2H-MoTe2 in P63/mmc, Rh on Mo's site by r2SCAN+rVV10 with HSE06 band edges -> zero-phonon line for electron capture in charge state +1 0.68 eV, lattice relaxation energy for electron capture by the +1 charge state 0.07 eV, full width at half maximum of the emission band at 300 K for electron capture at charge +1 0.14 eV
In-Ga-Zn oxide (amorphous, 5:1:3 metal atomic ratio), In atom (with a share of the trapped electrons; neighbours O at 2.08, 2.12, 2.17 and 2.59 Å; nearest metal In at 3.03 Å; 1.7 Å from the defect) at an O vacancy (charge 0; the missing O was bonded to 2 In, 1 Ga and 1 Zn; nearest metals In at 1.7 Å, In at 1.9 Å, Zn at 2.6 Å, Ga at 3.2 Å and Ga at 3.3 Å) by HSE06 ΔSCF on r2SCAN geometries (remark: not checked against measurements; a learned potential made the glass) -> In 3d core-level shift (CLS) from the mean In binding energy in the pristine film -0.25 eV
amorphous indium zinc oxide with an atomic In:Zn ratio of 2:1, In atom (bonded to 5 O at 2.06 to 2.30 Å), defect-free quenched configuration #7 by r2SCAN with semicore states (remark: such values missed their lab check, which had only other elements; a learned potential made the glass) -> C_Q (e²qQ/h) of ¹¹⁵In 236 MHz
zirconium mononitride in Fm-3m, random distribution of B on the N sublattice, 2.9 defects per 100 lattice sites, i.e. 6% of the N sublattice by GGA-PBEsol -> electronic density of states at the Fermi energy, N(EF) 0.34 states/(eV atom)
reaction C2H4* → 2 CH2* on Si-terminated PtSi(011) (axes b < a < c) precovered with 15.8 Si per nm², slab cell with a surface area of 1.58 nm² by RPBE//rev-vdW-DF2 (remark: not checked against measurements; the surface itself rearranges; the layer rearranges into a higher form than its reference, and a lower one may exist; the search may have missed a lower arrangement of the layer) -> reaction energy with each species adsorbed separately 0.19 eV
low quartz SiO2(10-10) with 7.6 vicinal silanols per square nanometre, etch step (*O)3Si(OH) + HF(g) + H2O(g) → (*O)3SiF + H2O(g) + H2O(g) (HF replacing OH, with H2O as the proton's relay), A_cell = 1.31 nm² by transition-state theory on rev-vdW-DF2//r2SCAN+rVV10 (remark: r2SCAN+rVV10 missed its lab check on barriers; the products lie above the transition state; the saddle may be that of another motion) -> base-10 logarithm of the first-order rate constant in s⁻¹ for reaction of the adsorbed reactant at 25 °C -8.9, base-10 logarithm of the first-order rate constant in s⁻¹ for reaction of the adsorbed reactant at 250 °C 0.7, base-10 logarithm of the first-order rate constant in s⁻¹ for reaction of the adsorbed reactant at 600 °C 5.8
reaction of MoCl5 with PH3 to form Mo(PH2)Cl4 and HCl in the gas phase by transition-state theory with Eckart tunneling on CCSD(T)//ωB97X-D3(BJ) (remark: the same calculation in ωB97M-V missed its lab check on rates; its basis overbinds saddles with such heavy atoms, so the barrier is probably too low) -> log10 k at 100 °C (high-pressure limit, k in cm³ molecule⁻¹ s⁻¹) -22.1, log10 k at 200 °C (high-pressure limit, k in cm³ molecule⁻¹ s⁻¹) -20.4, log10 k at 300 °C (high-pressure limit, k in cm³ molecule⁻¹ s⁻¹) -19.2, log10 k at 400 °C (high-pressure limit, k in cm³ molecule⁻¹ s⁻¹) -18.4
SiH2Cl2 on GaN(10-10) with every surface Ga bonded to one F and every surface N bonded to one H, coverage 1.01 per nm², reacted: split into SiH2FCl (with F from the surface, unbound) and Cl (on Ga), 1 Si-Cl bond opened by rev-vdW-DF2//r2SCAN+rVV10 (remark: not checked against measurements; other products may be lower) -> reactive adsorption energy E_ads vs. gas-phase adsorbate (more negative = stronger binding) -1.19 eV